compound  symmetry  theory  net magnetic moment [μB per atom]
Ca3Fe2Si3O12  Ia-3d  r²SCAN+U  0.00
KLuGa2S5  P-4m2  r²SCAN+rVV10  0.00